We ran PBE+D3(BJ) on lithium silver chloride (LiAgCl2) (R-3m, no. 166) (uniaxial strain ε = -2% along [0001]) and found that its volume is 18.7 Å³/atom.
When strontium cadmium fluoride (Sr3CdF8) (Pm-3m, no. 221) is calculated with PET-MAD-S 1.6 (machine-learned potential), the shear modulus (Hill average) is 31.62 GPa, the Young's modulus (Hill average) is 83.92 GPa, the elastic constant C11 is 135.7 GPa, the elastic constant C12 is 53.49 GPa, the elastic constant C44 is 26.50 GPa and the Poisson's ratio (Hill average) is 0.327.